Calculated properties

r²SCAN with half a core hole predicts that an O atom (neighbours Zn at 1.92 Å (which has 4 O), Zn at 1.99 Å (4 O), Zn at 2.07 Å (5 O), In at 2.14 Å (5 O)) in amorphous phase of In-Ga-Zn-O with 1:3:6 cation stoichiometry (undefected host, quenched structure no. 7, broadening width 1 eV, energies corrected to reproduce the experimental peak in ZnO) (remark: such values missed their lab check; a learned potential made the glass) has an onset energy of the oxygen K-edge NEXAFS spectrum at the 0.25 Mb level of 531.71 eV, a center of mass of the O K-edge XAS spectrum between 528 and 548 eV of 538.87 eV, an E_peak (O K-edge XAS, peak 1 of 3) of 533.9 eV, an O K-edge NEXAFS peak energy (2nd peak out of 3) of 537.8 eV and an energy of the 3rd of 3 peaks in the O K-edge XAS spectrum of 541.7 eV.
r²SCAN with half a core hole predicts that an O atom (neighbours Zn at 1.91 Å (which has 4 O), Zn at 1.93 Å (4 O), Zn at 2.02 Å (4 O), Zn at 2.03 Å (4 O)) in amorphous gallium zinc oxide with an atomic Ga:Zn ratio of 1:2 (undefected host, quenched structure no. 7, broadening width 1 eV, energies corrected to reproduce the experimental peak in ZnO) (remark: such values missed their lab check; a learned potential made the glass) has an onset energy of the oxygen K-edge NEXAFS spectrum at the 0.25 Mb level of 532.22 eV, a center of mass of the O K-edge XAS spectrum between 528 and 548 eV of 539.01 eV, an E_peak (O K-edge XAS, peak 1 of 3) of 536.8 eV, an O K-edge NEXAFS peak energy (2nd peak out of 3) of 544.4 eV and an energy of the 3rd of 3 peaks in the O K-edge XAS spectrum of 546.6 eV.